Si3Ge:N (P-4m2, [N] = 7.5×10²⁰ cm⁻³, 2.08% of Si sites), ordered alloy, periodic array of neutral dopants, site beside 4 Si, at the undoped r2SCAN lattice, site symmetry m, no spin-orbit coupling; TASK on r2SCAN geometries (remark: not checked against measurements); share of the conduction band edge on N: 0.1 %; spin splitting of the conduction band edge (minority minus majority): 0.021 eV